LaCo in P63/mmc, +0.5% biaxial strain in the (0001) plane
functional: r2SCAN
calculated electronic band gap: 0.00 eV